[r²SCAN+rVV10] HgWI6 (space group P-1): formation enthalpy = -0.18 eV per atom
[r²SCAN+rVV10] B1 Fe1 Se3 (space group C2/m): formation enthalpy = -0.16 eV per atom
[HSE06 hybrid DFT] BeNiO2 (space group P2/m): formation enthalpy = -1.94 eV per atom
[r²SCAN+rVV10] LaHf3As4 (space group P63/mmc): formation enthalpy = -1.27 eV per atom
[r2SCAN meta-GGA] Bi1 Nb1 Sb1 Se6 (space group P-1): formation enthalpy = -0.52 eV per atom
[r2SCAN meta-GGA] Hf2Zr2Mo3Mn5 (space group R-3m): formation enthalpy = -0.14 eV per atom
[r²SCAN+U] Co1 La2 O6 Sr1 (space group Pna21): formation enthalpy = -2.85 eV per atom
[r²SCAN+rVV10] Bi1 Cu1 Sb2 (space group P-3): formation enthalpy = 0.08 eV per atom
[r2SCAN meta-GGA] Ga2 Ir1 O5 (space group C2/m): formation enthalpy = -1.58 eV per atom
[HSE06 hybrid DFT] Cr1 Mn3 Na1 Se5 (space group Ama2): formation enthalpy = -1.00 eV per atom
[r²SCAN+rVV10] LiCd2GaTe4 (space group I-42m): formation enthalpy = -0.61 eV per atom
[r²SCAN+rVV10] Cu2MoTe5 (space group P-1): formation enthalpy = -0.10 eV per atom
[r2SCAN meta-GGA] Hf1 Mo1 Ru1 (space group P-3m1): formation enthalpy = -0.33 eV per atom
[r2SCAN meta-GGA] Sr2Zn2SiN4 (space group C2/c): formation enthalpy = -0.82 eV per atom
[r2SCAN meta-GGA] N4 O2 Sc4 Zr1 (space group C2/m): formation enthalpy = -2.54 eV per atom
[r²SCAN+rVV10] Ir1 Mo1 O5 (space group P21/c): formation enthalpy = -1.57 eV per atom
[r²SCAN+rVV10] CmPS3 (space group Pnma): formation enthalpy = -1.14 eV per atom
[r2SCAN meta-GGA] Fe1 Hf2 P1 (space group P21/m): formation enthalpy = -0.73 eV per atom
[r2SCAN meta-GGA] Ge2 La3 Nb2 (space group Pbcm): formation enthalpy = -0.27 eV per atom
[r²SCAN+rVV10] Bi1 Sn1 Te1 (space group P-3m1): formation enthalpy = -0.15 eV per atom
[r²SCAN+rVV10] Mg3 P2 (space group P42/nmc): formation enthalpy = -0.79 eV per atom; vs experimental value: Mg3 P2 (Ia-3): formation enthalpy -464 kJ/mol (298 K)
[r2SCAN meta-GGA] Sn5Ge4 (space group R-3m): formation enthalpy = 0.04 eV per atom
[r2SCAN meta-GGA] B2 In3 Ir12 Ta1 (space group Pn-3m): formation enthalpy = -0.33 eV per atom
[r2SCAN meta-GGA] In1 O3 W1 (space group P-1), spin polarization neglected: formation enthalpy = -1.83 eV per atom
[r2SCAN meta-GGA] In2Ta2O5 (space group P21/c): formation enthalpy = -2.35 eV per atom
[r²SCAN+rVV10] Er1 H1 O1 Se1 (space group Pnma): formation enthalpy = -2.23 eV per atom
[r²SCAN+rVV10] Ge1 Hf1 In2 Te6 (space group R3): formation enthalpy = -0.44 eV per atom
[HSE06 hybrid DFT] Ni4 O8 Zn1 (space group R-3m): formation enthalpy = -0.96 eV per atom
[r2SCAN meta-GGA] Cu1 O3 Zn3 (space group Pmm2): formation enthalpy = -1.35 eV per atom
[r2SCAN meta-GGA] RhNbO4 (space group P21): formation enthalpy = -2.07 eV per atom
[r2SCAN meta-GGA] Cu5 In1 O4 (space group P21/c): formation enthalpy = -0.78 eV per atom
[r2SCAN meta-GGA] Al1 N2 Nb1 (space group P63/mmc): formation enthalpy = -1.40 eV per atom